Simulation summary

Crystal & Space group & Theory & Result & expt. \\
\hline
w-BN & P63mc & GFN1-xTB (tight binding) & shear modulus (Hill average) 361.2 GPa; Young's modulus (Hill average) 827.1 GPa; elastic constant C11 905.1 GPa; elastic constant C12 169.2 GPa; elastic constant C13 76.55 GPa & BN (cubic, F-43m): shear modulus = 409 GPa; BN (hexagonal, P63/mmc): Young's modulus = 84 GPa (ceramic) \\
W3ZrO8 & P2/m, monoclinic & PET-OMAD-S (machine-learned potential) & shear modulus (Hill average) 107.0 GPa; Young's modulus (Hill average) 282.0 GPa & - \\
ordered Sn0.25Si0.75 & P3m1, trigonal & MACE-MPA-0 (machine-learned potential) & shear modulus (Hill average) 31.97 GPa; Young's modulus (Hill average) 83.21 GPa; elastic constant C11 110.8 GPa; elastic constant C12 51.46 GPa; elastic constant C13 39.19 GPa; elastic constant C33 149.2 GPa & - \\
SnMoS4 & Imma, orthorhombic & MACE-MPA-0 (machine-learned potential) & shear modulus (Hill average) 21.87 GPa; Young's modulus (Hill average) 54.13 GPa & - \\
Nb2AgCu & P4mm, tetragonal & PET-MAD-S 1.6 (machine-learned potential) & shear modulus (Hill average) 27.25 GPa; Young's modulus (Hill average) 76.76 GPa; elastic constant C11 161.6 GPa; elastic constant C12 159.1 GPa; elastic constant C13 102.6 GPa; elastic constant C33 208.2 GPa & - \\
AlGaB2N4 & P-42m, tetragonal & MACE-MPA-0 (machine-learned potential) & shear modulus (Hill average) 137.2 GPa; Young's modulus (Hill average) 343.3 GPa; elastic constant C11 324.9 GPa; elastic constant C12 180.2 GPa; elastic constant C13 168.5 GPa; elastic constant C33 385.2 GPa & - \\
MgMn2Te3 & P-3m1, trigonal & SevenNet-l3i5 (machine-learned potential) & shear modulus (Hill average) 14.35 GPa; Young's modulus (Hill average) 38.37 GPa; elastic constant C11 70.12 GPa; elastic constant C12 37.46 GPa; elastic constant C13 27.24 GPa; elastic constant C33 44.29 GPa & - \\
InAl2P2As & Imm2 & GFN1-xTB (tight binding) & shear modulus (Hill average) 28.06 GPa; Young's modulus (Hill average) 73.90 GPa; Poisson's ratio (Hill average) 0.317; Vickers hardness (empirical estimate) 4.236 GPa; longitudinal speed of sound in a polycrystal 5.322 km/s; transverse speed of sound in a polycrystal 2.755 km/s & - \\
WMoFeB2 & Cmmm, orthorhombic & SevenNet-l3i5 (machine-learned potential) & shear modulus (Hill average) 108.4 GPa; Young's modulus (Hill average) 293.2 GPa & - \\
MgCd2ZnS4 & P3m1, trigonal & SevenNet-0+D3(BJ) (machine-learned potential) & shear modulus (Hill average) 18.40 GPa; Young's modulus (Hill average) 50.12 GPa; elastic constant C11 84.43 GPa; elastic constant C12 49.55 GPa; elastic constant C13 43.69 GPa; elastic constant C33 103.3 GPa & - \\
TaNb2P3 & P2/m, monoclinic & PET-OMat-S (machine-learned potential) & shear modulus (Hill average) 66.12 GPa; Young's modulus (Hill average) 174.8 GPa; Poisson's ratio (Hill average) 0.322; longitudinal speed of sound in a polycrystal 5.712 km/s; transverse speed of sound in a polycrystal 2.930 km/s; elastic Debye temperature 383.6 K & - \\
CuAlSn2P4 & I-4, tetragonal & PET-MAD-S 1.6 (machine-learned potential) & shear modulus (Hill average) 35.76 GPa; Young's modulus (Hill average) 91.83 GPa; elastic constant C11 99.44 GPa; elastic constant C12 55.31 GPa; elastic constant C13 56.50 GPa; elastic constant C33 102.9 GPa & - \\
antiperovskite Ti3InC & Pm-3m, cubic & MACE-MPA-0 (machine-learned potential) & shear modulus (Hill average) 76.57 GPa; Young's modulus (Hill average) 190.1 GPa; elastic constant C11 210.3 GPa; elastic constant C12 78.57 GPa; elastic constant C44 84.67 GPa; Poisson's ratio (Hill average) 0.241 & - \\
Janus SnSSe & P3m1 & PBE+D3(BJ) & shear modulus (Hill average) 21.32 GPa; Young's modulus (Hill average) 53.17 GPa; elastic constant C11 113.3 GPa; elastic constant C12 30.82 GPa; elastic constant C13 15.47 GPa & - \\
AlNbO4 & P21 & DFT-PBEsol & shear modulus (Hill average) 109.7 GPa; Young's modulus (Hill average) 283.0 GPa; Poisson's ratio (Hill average) 0.290; longitudinal speed of sound in a polycrystal 8.441 km/s; transverse speed of sound in a polycrystal 4.589 km/s & - \\
IrAgO3 & Fd-3m, cubic & MACE-MPA-0 (machine-learned potential) & shear modulus (Hill average) 49.71 GPa; Young's modulus (Hill average) 130.3 GPa; elastic constant C11 160.6 GPa; elastic constant C12 92.00 GPa; elastic constant C44 63.79 GPa; Poisson's ratio (Hill average) 0.311 & - \\
HgMg3S3Se & P3m1, trigonal & SevenNet-0 (machine-learned potential) & shear modulus (Hill average) 15.96 GPa; Young's modulus (Hill average) 43.03 GPa; elastic constant C11 69.24 GPa; elastic constant C12 38.54 GPa; elastic constant C13 32.05 GPa; elastic constant C33 81.04 GPa & - \\
CdHg2S3 & Cm, monoclinic & Stillinger-Weber (force field) & shear modulus (Hill average) 29.43 GPa; Young's modulus (Hill average) 76.87 GPa & - \\
HfSiC2 & R3m, rhombohedral & PET-OMat-S (machine-learned potential) & shear modulus (Hill average) 54.23 GPa; Young's modulus (Hill average) 146.1 GPa; elastic constant C11 272.0 GPa; elastic constant C12 87.25 GPa; elastic constant C13 94.77 GPa; elastic constant C33 343.0 GPa & - \\
BaTaTe3 & P63/mmc, hexagonal & PET-OMAD-S (machine-learned potential) & shear modulus (Hill average) 14.09 GPa; Young's modulus (Hill average) 38.15 GPa; elastic constant C11 66.11 GPa; elastic constant C12 35.96 GPa; elastic constant C13 22.98 GPa; elastic constant C33 95.63 GPa & - \\
MgInAlO4 & R3m, rhombohedral & SevenNet-0 (machine-learned potential) & shear modulus (Hill average) 58.14 GPa; Young's modulus (Hill average) 154.8 GPa; elastic constant C11 229.2 GPa; elastic constant C12 123.7 GPa; elastic constant C13 107.0 GPa; elastic constant C33 240.1 GPa & - \\
InBSb2 & P3m1, trigonal & PET-OMAD-S (machine-learned potential) & shear modulus (Hill average) 21.70 GPa; Young's modulus (Hill average) 57.65 GPa; elastic constant C11 70.12 GPa; elastic constant C12 34.65 GPa; elastic constant C13 48.75 GPa; elastic constant C33 131.8 GPa & - \\
vacancy-ordered double perovskite cesium hexachlorostannate & Fm-3m, cubic & PET-OMat-S (machine-learned potential) & shear modulus (Hill average) 4.36 GPa; Young's modulus (Hill average) 11.09 GPa; elastic constant C11 12.80 GPa; elastic constant C12 5.84 GPa; elastic constant C44 5.06 GPa; Poisson's ratio (Hill average) 0.273 & - \\
Zr3C2N & P63/mcm, hexagonal & PET-OMat-S (machine-learned potential) & shear modulus (Hill average) 148.5 GPa; Young's modulus (Hill average) 365.3 GPa; energy relative to the P6322 order -29.36 meV/atom & - \\
Y2CaSe4 & Fd-3m, cubic & MACE-MPA-0 (machine-learned potential) & shear modulus (Hill average) 7.70 GPa; Young's modulus (Hill average) 21.80 GPa; elastic constant C11 46.04 GPa; elastic constant C12 41.59 GPa; elastic constant C44 16.48 GPa; Poisson's ratio (Hill average) 0.416 & - \\
Ca2PbSnO6 & C2/m & MACE-MPA-0 (machine-learned potential) & shear modulus (Hill average) 58.29 GPa; Young's modulus (Hill average) 153.0 GPa & - \\
cesium cadmium triiodide (CsCdI3) & Pm-3m, cubic & DFT (r2SCAN) & shear modulus (Hill average) 10.84 GPa; Young's modulus (Hill average) 27.97 GPa; elastic constant C11 38.67 GPa; elastic constant C12 13.92 GPa; elastic constant C44 9.93 GPa & - \\
Ga7P6As & Imm2, orthorhombic & MACE-MPA-0 (machine-learned potential) & shear modulus (Hill average) 41.93 GPa; Young's modulus (Hill average) 107.0 GPa; Poisson's ratio (Hill average) 0.276; Vickers hardness (empirical estimate) 6.332 GPa; longitudinal speed of sound in a polycrystal 5.691 km/s; transverse speed of sound in a polycrystal 3.167 km/s & - \\
SnHf2SiO8 & Immm, orthorhombic & MACE-MPA-0 (machine-learned potential) & shear modulus (Hill average) 97.44 GPa; Young's modulus (Hill average) 250.9 GPa; Poisson's ratio (Hill average) 0.287; longitudinal speed of sound in a polycrystal 6.528 km/s; transverse speed of sound in a polycrystal 3.566 km/s; elastic Debye temperature 525.9 K & - \\
InB3N4 & P-43m, cubic & vdW-DF-cx & shear modulus (Hill average) 150.1 GPa; Young's modulus (Hill average) 379.5 GPa; elastic constant C11 443.0 GPa; elastic constant C12 180.5 GPa; elastic constant C44 164.2 GPa & - \\
ZrSi3O8 & Cmmm, orthorhombic & MACE-MPA-0 (machine-learned potential) & shear modulus (Hill average) 155.7 GPa; Young's modulus (Hill average) 385.4 GPa; Poisson's ratio (Hill average) 0.238; longitudinal speed of sound in a polycrystal 9.973 km/s; transverse speed of sound in a polycrystal 5.850 km/s; elastic Debye temperature 920.4 K & - \\
titanium orthosilicate (TiSiO4) & F-43m, cubic & MACE-MPA-0 (machine-learned potential) & shear modulus (Hill average) 26.73 GPa; Young's modulus (Hill average) 73.94 GPa; elastic constant C11 127.2 GPa; elastic constant C12 94.16 GPa; elastic constant C44 36.92 GPa; Poisson's ratio (Hill average) 0.383 & - \\